Calculated properties

Calculations on Ti3GeN (Cmcm) with Meep, on r2SCAN yield a wire-grid polarizer extinction ratio at 248 nm of 35.9 dB and a wire-grid polarizer transmittance at 248 nm of 43 %. With Meep, on r2SCAN+rVV10, we obtain for Sn2Te3 (R-3m) a wire-grid polarizer extinction ratio at 248 nm of 19.4 dB and a wire-grid polarizer transmittance at 248 nm of 48 %. With an index that was given by hand, we obtain for Mn5SiB2 (I4/mcm) (gap: HSE06, wavelength: 248, period: 100, width: 30, height: 150) (remark: with an index that was given by hand) a wire-grid polarizer extinction ratio at 248 nm of 26.2 dB, a wire-grid polarizer transmittance at 248 nm of 46 %, a thin-film refractive index (n) at λ = 248 nm of 1.82 and an imaginary part of the film's refractive index at 248 nm of 2.19. Calculations on Fe6CoAl (P4/mmm) with Meep, on r2SCAN yield a wire-grid polarizer extinction ratio at 248 nm of 19.8 dB and a wire-grid polarizer transmittance at 248 nm of 45 %. Calculations on LiAg6F12 (R-3) with Meep, on r2SCAN yield a wire-grid polarizer extinction ratio at 248 nm of 3.3 dB and a wire-grid polarizer transmittance at 248 nm of 54 %. Calculations on La3IrO7 (Cmcm) with Meep, on r2SCAN with the gap of HSE06 yield a wire-grid polarizer extinction ratio at 248 nm of 4.9 dB and a wire-grid polarizer transmittance at 248 nm of 81 %. Calculations on In5Bi2Te (Cm) with Meep, on r2SCAN yield a wire-grid polarizer extinction ratio at 248 nm of 17.1 dB and a wire-grid polarizer transmittance at 248 nm of 48 %. Calculations on TiNb2C3 (C2/m) with Meep, on r2SCAN+rVV10 yield a wire-grid polarizer extinction ratio at 248 nm of 34.8 dB and a wire-grid polarizer transmittance at 248 nm of 44 %. With Meep, on r2SCAN+U with the gap of HSE06, we obtain for ZnMnFe4O8 (F-43m) a wire-grid polarizer extinction ratio at 248 nm of 15.2 dB and a wire-grid polarizer transmittance at 248 nm of 56 %. With Meep, on r2SCAN, we obtain for YHf3N4 (C2/m) a wire-grid polarizer extinction ratio at 248 nm of 16.6 dB and a wire-grid polarizer transmittance at 248 nm of 58 %. Calculations on HfCoGa (P-62m) with Meep, on r2SCAN yield a wire-grid polarizer extinction ratio at 248 nm of 29.4 dB and a wire-grid polarizer transmittance at 248 nm of 49 %. With Meep, on r2SCAN with the gap of HSE06, we obtain for SrV2O5 (Pmmn) a wire-grid polarizer extinction ratio at 248 nm of 4.2 dB and a wire-grid polarizer transmittance at 248 nm of 79 %. With Meep, on r2SCAN, we obtain for Fe2Rh5Si (Pbam) a wire-grid polarizer extinction ratio at 248 nm of 22.5 dB and a wire-grid polarizer transmittance at 248 nm of 47 %. With Meep, on r2SCAN+rVV10, we obtain for SrHgSn (P6_3mc) a wire-grid polarizer extinction ratio at 248 nm of 19.0 dB and a wire-grid polarizer transmittance at 248 nm of 45 %. With Meep, on r2SCAN with the gap of HSE06, we obtain for cubic BaTiO3 (Pm-3m) a wire-grid polarizer extinction ratio at 248 nm of 29.0 dB and a wire-grid polarizer transmittance at 248 nm of 43 %. Calculations on Zn2VO4 (Imma) with Meep, on r2SCAN with the gap of HSE06 yield a wire-grid polarizer extinction ratio at 248 nm of 19.5 dB and a wire-grid polarizer transmittance at 248 nm of 54 %. Calculations on La3Pd4Ge4 (Immm) with Meep, on r2SCAN yield a wire-grid polarizer extinction ratio at 248 nm of 28.3 dB and a wire-grid polarizer transmittance at 248 nm of 45 %. Calculations on AuTl2Bi (Cmcm) with Meep, on r2SCAN+rVV10 yield a wire-grid polarizer extinction ratio at 248 nm of 18.7 dB and a wire-grid polarizer transmittance at 248 nm of 47 %. With Meep, on r2SCAN, we obtain for LaMgAg (P-62m) a wire-grid polarizer extinction ratio at 248 nm of 17.7 dB and a wire-grid polarizer transmittance at 248 nm of 41 %. Calculations on Li6ZnGe2 (C2/m) with Meep, on r2SCAN yield a wire-grid polarizer extinction ratio at 248 nm of 20.8 dB and a wire-grid polarizer transmittance at 248 nm of 47 %. Calculations on Zr3Ni4As4 (Pm) (gap: HSE06, wavelength: 248, period: 100, width: 30, height: 150) with Meep, on PBEsol yield a wire-grid polarizer extinction ratio at 248 nm of 33.3 dB and a wire-grid polarizer transmittance at 248 nm of 45 %. Calculations on Sc7NCl12 (R-3) with Meep, on r2SCAN yield a wire-grid polarizer extinction ratio at 248 nm of 3.3 dB and a wire-grid polarizer transmittance at 248 nm of 87 %. With Meep, on r2SCAN, we obtain for In6ReO12 (R-3) (gap: own, wavelength: 248, period: 100, width: 30, height: 150) a wire-grid polarizer extinction ratio at 248 nm of 9.7 dB and a wire-grid polarizer transmittance at 248 nm of 59 %. With Meep, on r2SCAN, we obtain for Fe4CoGa (P4/mmm) a wire-grid polarizer extinction ratio at 248 nm of 19.4 dB and a wire-grid polarizer transmittance at 248 nm of 43 %.